{"compound": "HfO2:Al (Pca2₁, 6.25% cation-site substitution, 1.56% of O sites vacant for charge balance)", "system": "(111) layer under equibiaxial strain of +1%, one Hf30Al2O63 special quasi-random cell, domain-wall-free switching through Pbcm with oxygen displaced across the cation layers", "method": "r²SCAN", "remark": "not checked against measurements", "switching barrier [meV per formula unit]": 181.4, "energy of the reversed state relative to the start, with the dopants left in place [meV per formula unit]": 16.8, "spontaneous polarization (half the charge switched along c) [μC/cm²]": 75.9}
{"compound": "wurtzite Al0.75Sc0.25N with Gd on 2.08% of the cation sites", "system": "stress-free, one quasi-random Al35Sc12GdN48 cell, lowest unconstrained path found for polarization reversal in 48 formula units", "method": "PBEsol", "remark": "not checked against measurements", "switching barrier [meV per formula unit]": 66.9}
{"compound": "polar Pca2₁ phase of ZrO2 with 6.25 cat.% Si", "system": "(001) layer under equibiaxial strain of -1%, one Zr30Si2O64 special quasi-random cell, domain-wall-free switching through Pbcm with oxygen displaced across the cation layers", "method": "HSE06 on r²SCAN+rVV10 geometries", "remark": "not checked against measurements", "switching barrier [meV per formula unit]": 193.8}
{"compound": "wurtzite Al0.75Sc0.25N:Hf with 6.25% cation-site substitution and 2.08% of cation sites vacant for charge compensation", "system": "0 GPa, one Al32Sc12Hf3N48 quasirandom supercell, lowest of the unconstrained ferroelectric switching paths found, 48 formula units", "method": "LDA", "remark": "not checked against measurements", "switching barrier [meV per formula unit]": 45.9}
{"compound": "HfO2:Ba (Pca2₁, 3.12% cation-site substitution, 1.56% of O sites vacant for charge balance)", "system": "(001) epitaxial film, biaxial strain of -3%, alloy modelled by one Hf31BaO63 SQS, spatially uniform switching via a tetragonal structure", "method": "PBEsol", "remark": "not checked against measurements", "switching barrier [meV per formula unit]": 98.3, "energy of the reversed state relative to the start, with the dopants left in place [meV per formula unit]": 58.4, "spontaneous polarization (half the charge switched along c) [μC/cm²]": 56.9}
{"compound": "polar orthorhombic (Pca21) Hf0.5Zr0.5O2 with Mg on 3.12% of the cation sites and compensating vacancies on 1.56% of the O sites", "system": "(111) film at -1% biaxial strain, one quasi-random Zr16Hf15MgO63 cell, uniform polarization reversal with oxygen crossing the cation planes, through Pbcm", "method": "r²SCAN", "remark": "not checked against measurements", "switching barrier [meV per formula unit]": 150.6, "energy of the reversed state relative to the start, with the dopants left in place [meV per formula unit]": 1.4, "spontaneous polarization (half the charge switched along c) [μC/cm²]": 66.6}
{"compound": "wurtzite-type GaN with lanthanum substituted on 8.33% of the cation sites", "system": "(0001) epitaxial film, -2% biaxial strain, alloy modeled by one Ga44La4N48 SQS, polarization reversal of 48 formula units along the lowest path found without constraints", "method": "LDA", "remark": "not checked against measurements", "switching barrier [meV per formula unit]": 94.0}
{"compound": "polar orthorhombic (Pca21) HfO2 with Ca on 3.12% of the cation sites and compensating vacancies on 1.56% of the O sites", "system": "(001) film at -2% biaxial strain, one quasi-random Hf31CaO63 cell, uniform polarization reversal through the tetragonal structure", "method": "HSE06 on r²SCAN+rVV10 geometries", "remark": "not checked against measurements", "switching barrier [meV per formula unit]": 62.3}
{"compound": "Pca2₁ Hf0.5Zr0.5O2 with Sc on 3.12% and Ta on 3.12% of the cation sites", "system": "0 GPa, one Hf15Zr15ScTaO64 quasirandom supercell, lowest of the unconstrained ferroelectric switching paths found, 32 formula units", "method": "PBEsol", "remark": "not checked against measurements", "switching barrier [meV per formula unit]": 56.3}
{"compound": "ZrO2 (polar orthorhombic, Pca2_1) co-doped with Gd on 6.25% and Ge on 3.12% of cation sites, with charge-compensating vacancies on 1.56% of the O sublattice", "system": "0 GPa, one Zr29Gd2GeO63 quasirandom supercell, lowest of the unconstrained ferroelectric switching paths found, 32 formula units", "method": "LDA", "remark": "not checked against measurements; its saddle is one of uniform reversal", "switching barrier [meV per formula unit]": 23.8}
{"compound": "polar o-phase ZrO2 with Ge replacing 12.5% of the cations plane by plane, in adjacent cation planes normal to its a axis", "system": "polarization flipped uniformly in a stress-free Zr28Ge4O64 cell, polar layers and nonpolar spacers trading roles", "method": "PBEsol", "remark": "not checked against measurements", "switching barrier [meV per formula unit]": 21.6, "energy of the reversed state relative to the start, with the dopants left in place [meV per formula unit]": 1.7, "spontaneous polarization (half the charge switched along c) [μC/cm²]": 38.4}
{"compound": "wurtzite-type GaN with boron substituted on 4.17% of the cation sites", "system": "ε = +1% (biaxial), (0001) film, Ga46B2N48 SQS supercell, collective wurtzite-to-wurtzite inversion via the layered-hexagonal geometry", "method": "HSE06 on r²SCAN+rVV10 geometries", "remark": "not checked against measurements", "switching barrier [meV per formula unit]": 494.0}
{"compound": "wurtzite GaN with 8.33% Ca and 8.33% Si on the cation sublattice", "system": "0 GPa, one Ga40Ca4Si4N48 quasirandom supercell, lowest of the unconstrained ferroelectric switching paths found, 48 formula units", "method": "r²SCAN+rVV10", "remark": "not checked against measurements", "switching barrier [meV per formula unit]": 96.3}
{"compound": "Be/O co-substituted wurtzite AlN (2.08% of cation sites Be, 2.08% of anion sites O)", "system": "stress-free, single Al47BeN47O special quasirandom structure, collective polarization reversal through the hexagonal-BN-like intermediate", "method": "r²SCAN+rVV10", "remark": "not checked against measurements", "switching barrier [meV per formula unit]": 225.8, "energy of the reversed state relative to the start, with the dopants left in place [meV per formula unit]": 0.0, "spontaneous polarization (half the charge switched along c) [μC/cm²]": 134.7}
{"compound": "wurtzite Al0.67Sc0.33N with Ge on 12.5% of the cation sites and compensating vacancies on 4.17% of the cation sites", "system": "stress-free, one quasi-random Al24Sc16Ge6N48 cell, uniform polarization reversal through the layered hexagonal structure", "method": "HSE06 on r²SCAN+rVV10 geometries", "remark": "not checked against measurements", "switching barrier [meV per formula unit]": 113.2}
{"compound": "polar orthorhombic (Pca21) Hf0.5Zr0.5O2 with Lu on 12.5% of the cation sites and compensating vacancies on 3.12% of the O sites", "system": "stress-free, one quasi-random Hf14Zr14Lu4O62 cell, uniform polarization reversal with oxygen crossing the cation planes, through Pbcm", "method": "LDA", "remark": "not checked against measurements", "switching barrier [meV per formula unit]": 167.8, "energy of the reversed state relative to the start, with the dopants left in place [meV per formula unit]": 13.5, "spontaneous polarization (half the charge switched along c) [μC/cm²]": 72.3}
{"compound": "wurtzite-type Al0.75Sc0.25N with yttrium substituted on 16.7% of the cation sites", "system": "(0001) epitaxial film, 0% biaxial strain, alloy modeled by one Al28Sc12Y8N48 SQS, polarization reversal of 48 formula units along the lowest path found without constraints", "method": "r²SCAN+rVV10", "remark": "not checked against measurements", "switching barrier [meV per formula unit]": 49.7}
{"compound": "polar orthorhombic (Pca21) HfO2 with Si on 6.25% of the cation sites and uncompensated vacancies on 3.12% of the O sites", "system": "stress-free, one quasi-random Hf30Si2O62 cell, uniform polarization reversal with the polar and spacer layers swapping roles", "method": "LDA", "remark": "not checked against measurements", "switching barrier [meV per formula unit]": 69.8, "energy of the reversed state relative to the start, with the dopants left in place [meV per formula unit]": 53.9, "spontaneous polarization (half the charge switched along c) [μC/cm²]": 46.8}
{"compound": "polar orthorhombic (Pca21) HfO2 with Ce on 6.25% of the cation sites, with the dopants filling adjacent cation planes in turn, normal to the polar phase's c axis", "system": "stress-free, Hf30Ce2O64 cell, uniform polarization reversal with oxygen crossing the cation planes, through Pbcm", "method": "r²SCAN", "remark": "not checked against measurements", "switching barrier [meV per formula unit]": 175.4, "energy of the reversed state relative to the start, with the dopants left in place [meV per formula unit]": 0.0, "spontaneous polarization (half the charge switched along c) [μC/cm²]": 70.6}
{"compound": "Pca2₁ Hf0.5Zr0.5O2 with Ga on 12.5% and Nb on 12.5% of the cation sites", "system": "stress-free, one Hf12Zr12Ga4Nb4O64 SQS, homogeneous ferroelectric reversal along the tetragonal-mediated path", "method": "r²SCAN+rVV10", "remark": "not checked against measurements; the tetragonal structure is distorted", "switching barrier [meV per formula unit]": 15.2, "energy of the reversed state relative to the start, with the dopants left in place [meV per formula unit]": -13.1, "spontaneous polarization (half the charge switched along c) [μC/cm²]": 34.5}
{"compound": "ZrO2:Fe (Pca2₁, 12.5% cation-site substitution, 3.12% of O sites vacant for charge balance)", "system": "stress-free, one Zr28Fe4O62 SQS, homogeneous ferroelectric reversal, oxygen shifting across the cation planes via the Pbcm phase", "method": "LDA", "remark": "not checked against measurements; includes an atom's hop to another site; an electronic state is unsure", "switching barrier [meV per formula unit]": 115.0, "energy of the reversed state relative to the start, with the dopants left in place [meV per formula unit]": 20.7}
{"compound": "Nb-substituted orthorhombic Pca2_1 Hf0.5Zr0.5O2 (Nb on 12.5% of cation sites) compensated by vacancies on 3.12% of cation sites", "system": "mechanically free, single SQS configuration Zr14Hf13Nb4O64, uniform polarization flip, spacer layers turn polar and polar layers turn into spacers", "method": "HSE06 on r²SCAN+rVV10 geometries", "remark": "not checked against measurements; the band's highest image may be no saddle", "switching barrier [meV per formula unit]": 45.3}
{"compound": "Hf0.5Zr0.5O2:Ga (Pca2₁, 6.25% cation-site substitution, 1.56% of O sites vacant for charge balance)", "system": "(111) layer under equibiaxial strain of 0%, one Hf15Zr15Ga2O63 special quasi-random cell, domain-wall-free switching through Pbcm with oxygen displaced across the cation layers", "method": "HSE06 on r²SCAN+rVV10 geometries", "remark": "not checked against measurements", "switching barrier [meV per formula unit]": 170.3}
{"compound": "wurtzite-type GaN with lanthanum substituted on 16.7% of the cation sites", "system": "(0001) epitaxial film, +1% biaxial strain, alloy modeled by one Ga40La8N48 SQS, polarization reversal of 48 formula units along the lowest path found without constraints", "method": "r²SCAN", "remark": "not checked against measurements", "switching barrier [meV per formula unit]": 58.1}
{"compound": "polar Pca2₁ phase of HfO2 with 9.38 cat.% Ti", "system": "mechanically free, single SQS configuration Hf29Ti3O64, uniform polarization flip, spacer layers turn polar and polar layers turn into spacers", "method": "HSE06 on r²SCAN+rVV10 geometries", "remark": "not checked against measurements; may be too low, as this method's own top may lie elsewhere", "switching barrier [meV per formula unit]": 15.3}
{"compound": "polar orthorhombic (Pca21) Hf0.75Zr0.25O2 with uncompensated vacancies on 4.69% of the O sites", "system": "stress-free, one quasi-random Hf24Zr8O61 cell, uniform polarization reversal with oxygen crossing the cation planes, through Pbcm", "method": "PBEsol", "remark": "not checked against measurements", "switching barrier [meV per formula unit]": 134.3, "energy of the reversed state relative to the start, with the dopants left in place [meV per formula unit]": 9.0, "spontaneous polarization (half the charge switched along c) [μC/cm²]": 65.3}
{"compound": "Hf0.5Zr0.5O2:Bi (Pca2₁, 18.8% cation-site substitution, 4.69% of O sites vacant for charge balance)", "system": "mechanically free, single SQS configuration Hf13Zr13Bi6O61, uniform polarization flip, spacer layers turn polar and polar layers turn into spacers", "method": "PBEsol", "remark": "not checked against measurements; includes an atom's hop to another site", "switching barrier [meV per formula unit]": 50.7, "energy of the reversed state relative to the start, with the dopants left in place [meV per formula unit]": 40.8, "spontaneous polarization (half the charge switched along c) [μC/cm²]": 38.3}
{"compound": "wurtzite GaN with 33.3% Zn and 16.7% Ta on the cation sublattice", "system": "stress-free, single Ga24Zn16Ta8N48 special quasirandom structure, collective polarization reversal through the hexagonal-BN-like intermediate", "method": "LDA", "remark": "not checked against measurements", "switching barrier [meV per formula unit]": 201.5, "energy of the reversed state relative to the start, with the dopants left in place [meV per formula unit]": -6.6, "spontaneous polarization (half the charge switched along c) [μC/cm²]": 124.7}
{"compound": "HfO2:Mn (Pca2₁, 9.38% cation-site substitution, 4.69% of O sites vacant for charge balance)", "system": "0 GPa, one Hf29Mn3O61 quasirandom supercell, lowest of the unconstrained ferroelectric switching paths found, 32 formula units", "method": "PBEsol", "remark": "not checked against measurements; the polar phase is strongly distorted", "switching barrier [meV per formula unit]": 52.0}
{"compound": "polar Pca2₁ phase of ZrO2 with 6.25 cat.% Ge", "system": "(001) epitaxial film, biaxial strain of +1%, alloy modelled by one Zr30Ge2O64 SQS, spatially uniform switching via a tetragonal structure", "method": "PBEsol", "remark": "not checked against measurements; the tetragonal structure is distorted", "switching barrier [meV per formula unit]": 20.9, "energy of the reversed state relative to the start, with the dopants left in place [meV per formula unit]": 9.2, "spontaneous polarization (half the charge switched along c) [μC/cm²]": 40.9}
{"compound": "polar orthorhombic (Pca21) Hf0.5Zr0.5O2 with Ti on 6.25% of the cation sites", "system": "(001) film at -3% biaxial strain, one quasi-random Hf15Zr15Ti2O64 cell, uniform polarization reversal with oxygen crossing the cation planes, through Pbcm", "method": "PBEsol", "remark": "not checked against measurements", "switching barrier [meV per formula unit]": 96.1, "energy of the reversed state relative to the start, with the dopants left in place [meV per formula unit]": 0.4, "spontaneous polarization (half the charge switched along c) [μC/cm²]": 64.5}
{"compound": "wurtzite-type Al0.67Sc0.33N with boron substituted on 8.33% of the cation sites", "system": "(0001) epitaxial film, 0% biaxial strain, alloy modeled by one Al28Sc16B4N48 SQS, polarization reversal of 48 formula units along the lowest path found without constraints", "method": "PBEsol", "remark": "not checked against measurements", "switching barrier [meV per formula unit]": 49.1}